zinc-blende AsGa, (110) surface plane, 12.2 Å film by HSE06@PBE → electron affinity 3.82 eV; vs observed: electron affinity = 4.07 eV (single crystal, (110) face, photoelectric threshold minus gap)
AsIn<sub>5</sub>N<sub>4</sub> (Imm2), (100) surface plane, 3.7 Å film by DFT (r2SCAN) → electron affinity 3.99 eV
GeSn (P3m1), (11-20) surface plane, 4.3 Å film, hydrogen-capped by PBEsol+D3(BJ) → electron affinity 3.41 eV
InGaP2 (Pmn21), (100) surface, 6.1 Å film by DFT (PBE) → electron affinity 4.33 eV
ZrO2, (100) film, about 8 Å thick, with S for the outermost O by DFT (LDA) → electron affinity 5.49 eV
WSSe (R3m), sheet, 3 layers by PBEsol+D3(BJ)-ATM (remark: doubtful) → electron affinity 3.33 eV
Se<sub>6</sub>Sn<sub>2</sub>Zr (C2/m), nanosheet, 2 layers by HSE03 → electron affinity 5.59 eV
2H-AlN, (11-20) surface plane, 4.7 Å film by AM05 → electron affinity 3.25 eV; vs observed: AlN (wurtzite, P63mc): electron affinity = 1.9 eV (298 K)
AlGaTe<sub>2</sub> (P3m1), nanosheet, 1 layer by HSE06@PBE (remark: doubtful) → electron affinity 2.99 eV
GeN<sub>4</sub>Si<sub>2</sub> (P2<sub>1</sub>/m), (010) surface plane, 7.5 Å film by LAK → electron affinity 4.73 eV
Ge<sub>5</sub>Si (Imm2), (010) surface plane, 18.2 Å film, hydrogen-capped by DFT (PBE) → electron affinity 3.89 eV
skippenite (Bi<sub>2</sub>Se<sub>2</sub>Te), nanosheet, 3 layers by HSE06@PBE → electron affinity 4.62 eV